First-principles data

As for Si in plane 5 (site 3, with 4 Si as neighbours) at a contact of amorphous Ti0.50Si0.50 on Si, wide sample 1 / r2SCAN (VASP, relaxed) / segregation energy ΔE_seg vs. bulk: -0.268 eV / ΔSBH for electrons: -0.308 eV / added volume ΔV from the dopant: -2.83 Å^3
O/Pt(1 ML)/Ir(111) (1000 L O₂ dosed at 400 K) / kinetic Monte Carlo on r2SCAN (VASP) / θ_O: 0.00 ML
Si hopping along Si¹⁺-O-Si³⁺ at a Si(110)/SiO2 interface, model D (across 25: Si-O-Si 152°) / PET-MAD (a learned potential) / formation energy with the atom's chemical potential taken in crystalline Si: 2.71 eV / migration barrier: 1.29 eV
Ga for Si in the film (site 5, with 7 Ti and 1 Si as neighbours) at a contact of amorphous Ti0.50Si0.50 on Si, sample 9 / HSE06 (VASP, unrelaxed) / segregation energy ΔE_seg vs. bulk: -0.697 eV / ΔSBH for electrons: 0.0573 eV
Sb-for-Si substitution at plane 3, site 3 (4-fold coordinated by Si) in a-Ni₀.₅₀Si₀.₅₀-on-Si contact sample 4 / r2SCAN (our DFT code, on VASP's structure) / segregation energy ΔE_seg vs. bulk: -0.781 eV / ΔSBH for electrons: -0.694 eV
AlH + H₃Si–I insertion reaction / MP2 (PySCF) / BE of the complex: 19.33 kJ mol⁻¹ / insertion activation energy ΔE‡: 23.04 kJ mol⁻¹ / overall reaction energy: -194.99 kJ mol⁻¹
Sn substituting for Ge in plane 4 (site 3, 2 Ge and 2 Si neighbors) at the a-Ti₀.₃₃(Si,Ge)0.67/Si₀.₅Ge₀.₅ interface, sample 3 / PET-MAD (a learned potential, unrelaxed) / segregation energy ΔE_seg vs. bulk: -0.232 eV
Σ27(115) CSL boundary in copper with S substituted for the tightly packed Cu atom / LDA (SIESTA, on a learned potential's structure, single-ζ) / specific resistance γ_R: 0.769 fΩ m²
a Σ3(111) grain boundary in Cu, second form, with C in hole 1, in a 6-fold cell / r2SCAN meta-GGA / E_seg per defect: -0.301 eV / grain boundary energy (GBE): -0.0585 J/m^2 / grain boundary excess volume: 0.116 Å / specific resistance γ_R: 0.4329 fΩ m²
substitutional P on Si site 2 (2 Ge and 2 Si neighbors) in layer 3 of the a-Ti₀.₆₂(Si,Ge)0.38/Si₀.₅Ge₀.₅ interface (sample 1) / PET-MAD (a learned potential, unrelaxed) / segregation energy ΔE_seg vs. bulk: -0.22 eV
atomic oxygen on a +3.6% strained Be(0001) surface / r2SCAN (VASP) / E_ads(O) at 1/4 ML: -4.15 eV / adsorption energy of oxygen on increasing the coverage from 1/4 to 1/2 ML: -4.46 eV / O adsorption energy (θ = 1/2 → 1 ML): -3.77 eV / change in surface work function upon adsorption of 1/4 ML: 0.28 eV / O–surface stretching frequency at 1/4 ML: 435 cm⁻¹
a Σ27(115) grain boundary in Cu with its roomy atom taken out and its tight atom taken out, in a 3-fold cell / PET-MAD (a learned potential) / E_seg per defect: -0.187 eV / grain boundary energy (GBE): 1.42 J/m^2 / grain boundary excess volume: 0.519 Å
(10-13) grain boundary in Ru, second form, with C in hole 1 and S for its roomy atom and S for its tight atom / PET-MAD (a learned potential) / E_seg per defect: -0.864 eV / grain boundary energy (GBE): -0.947 J/m^2 / grain boundary excess volume: 1.42 Å
oxygen on a monolayer of Pt on Ag on Au(111) / BEEF-vdW (VASP) / E_ads(O) at 1/4 ML: -1.45 eV / adsorption energy of oxygen on increasing the coverage from 1/4 to 1/2 ML: -0.745 eV / O adsorption energy (θ = 1/2 → 1 ML): 0.644 eV / O–surface stretching frequency at 1/4 ML: 360 cm⁻¹
(001) Si/SiO₂ interface (model B) with gallium diffusing along Si³⁺-Si³⁺-O (entry #1, Si-Si = 2.26 Å, Si-O-Si = 123°) / HSE06 hybrid DFT / energy difference for the hop (final minus initial): 1.36 eV / migration barrier: 1.36 eV
Σ3(112) grain boundary in Mo with S in hole 1 and O in hole 2 and O in hole 3, in a 3-fold cell / PET-MAD (a learned potential) / E_seg per defect: -1.17 eV / grain boundary excess volume: 0.738 Å
O₂ interacting with the -4%-strained Re(0001) slab carrying 1/2 ML of chemisorbed oxygen / BEEF-vdW (VASP) / ΔE‡(O₂ dissociation): 0.17 eV / O₂ adsorption energy (dissociative): -5.61 eV / work function of the surface before the arrival of O₂: 6.02 eV
Sn impurity occupying Si site 9 in the amorphous Ti₀.₅₀Si₀.₅₀ contact film on Si (sample 1, neighbouring atoms: 6 Ti and 3 Si) / PET-MAD (a learned potential, unrelaxed) / segregation energy ΔE_seg vs. bulk: 0.667 eV
one sulfur atom moving along the Ge-Si¹⁺-O linkage (Si⁰ replaced by Ge) at the interface between Si(110) and SiO₂ (model C, entry 45, 2.39 Å Si-Si bond, 141° Si-O-Si angle) / PET-MAD (a learned potential) / energy difference for the hop (final minus initial): 1.32 eV / migration barrier: 1.62 eV
Pt migration along Si⁴⁺-O-Si⁴⁺ in amorphous SiO₂ (model A, across site 6, Si-O-Si angle 126°) / PET-MAD (a learned potential) / energy difference for the hop (final minus initial): 0.606 eV / migration barrier: 0.939 eV
amorphous Ti₀.₅₀Si₀.₅₀ contact on Si (sample 22) with Se at void site 3 of the film, next to 1 Ti and 6 Si atoms / r2SCAN (VASP, relaxed) / segregation energy ΔE_seg vs. bulk: -1.46 eV / ΔSBH for electrons: -0.0389 eV / added volume ΔV from the dopant: 14.0 Å^3
insertion of GaCl into the H₃Si–AsH₂ bond / CCSD(T) (PySCF, jul-cc-pV(D+d)Z) / BE of the complex: 12.47 kJ mol⁻¹ / overall reaction energy: -25.08 kJ mol⁻¹
O-covered Pd(111) / BEEF-vdW (VASP) / E_ads(O) at 1/4 ML: -1.11 eV / change in surface work function upon adsorption of 1/4 ML: 0.62 eV
a-SiO₂ model D O migration path O→Si⁴⁺→O (site 40, θ(Si-O-Si) = 123°, 128°) / HSE06 hybrid DFT / formation energy with the atom's chemical potential taken in crystalline Si: 3.74 eV / energy difference for the hop (final minus initial): 1.33 eV / migration barrier: 2.84 eV
insertion of B(OH) into the H₃Si–SiH₂OH bond / ωB97M-V (PySCF, def2-TZVPD) / overall reaction energy: -181.60 kJ mol⁻¹ / singlet-triplet energy difference of the attacking reactant: 310.88 kJ mol⁻¹
O₂ interacting with the +2%-strained Pt(111) slab carrying 1/2 ML of chemisorbed oxygen / the mean of r2SCAN and BEEF-vdW / ΔE‡(O₂ dissociation): 1.5 eV / O₂ adsorption energy (dissociative): -0.0563 eV / work function of the surface before the arrival of O₂: 6.12 eV
Ga substituting for Ge in plane 2 (site 2, 1 Ge and 3 Si neighbors) at the a-Ti₀.₃₃(Si,Ge)0.67/Si₀.₅Ge₀.₅ interface, sample 4 / r2SCAN (VASP, relaxed) / segregation energy ΔE_seg vs. bulk: -0.573 eV / ΔSBH for electrons: 0.280 eV / added volume ΔV from the dopant: -0.191 Å^3
Σ3 twist (110) grain boundary in Mo with S for its roomy atom, in a 2-fold cell / PET-MAD (a learned potential) / E_seg per defect: -0.796 eV / grain boundary energy (GBE): 0.35 J/m^2 / grain boundary excess volume: 0.354 Å
Σ27(115) CSL boundary in iridium with an interstitial P atom in void 1 / LDA (SIESTA, on a learned potential's structure, single-ζ) / specific resistance γ_R: 0.5919 fΩ m²
insertion of CFI into the H₃Si–OH bond / CCSD(T) at the basis limit / BE of the complex: 8.00 kJ mol⁻¹ / insertion activation energy ΔE‡: 16.68 kJ mol⁻¹ / overall reaction energy: -160.10 kJ mol⁻¹
O adsorbed on monolayer Ru on Pt(111) / the mean of r2SCAN and BEEF-vdW / E_ads(O) at 1/4 ML: -3.12 eV / adsorption energy of oxygen on increasing the coverage from 1/4 to 1/2 ML: -2.63 eV / O adsorption energy (θ = 1/2 → 1 ML): -2.31 eV / change in surface work function upon adsorption of 1/4 ML: -0.029 eV / O–surface stretching frequency at 1/4 ML: 397 cm⁻¹ / surface–subsurface layer swap energy with adsorbed O: 0.41 eV atom⁻¹
substitutional As on Si site 1 (2 Ge and 2 Si neighbors) in layer 1 of the a-Ti₀.₅₀(Si,Ge)0.50/Si₀.₅Ge₀.₅ interface (sample 12) / HSE06+SOC / segregation energy ΔE_seg vs. bulk: -1.23 eV / ΔSBH for electrons: -0.344 eV